Calculated properties

Formula & Symmetry & System & Functional & Remark & Result \\
\hline
NbO3Sr & P4/mbm & under uniaxial strain of +1.6% in the [001] direction, other dimensions fixed & LDA & - & electronic DOS in a window of about ±0.2 eV centered on the Fermi energy 0.253 states/eV per atom; energy difference ΔE with respect to the unstrained lattice 3.512 meV per atom; uniaxial stress (tension positive) 5.756 GPa \\
TiMoN2 & R-3m & - & PET-OMAD-S (machine-learned potential) & without LO-TO splitting & highest Γ-point phonon frequency 585 cm^-1 \\
Li2O5Si2 & I41/a & - & PBE & - & average electron effective mass 0.67 m₀ \\
AlGa2InSe6 & R3 & - & PET-MAD-S 1.6 (machine-learned potential) & - & cell volume per atom 22.3 Å^3/atom \\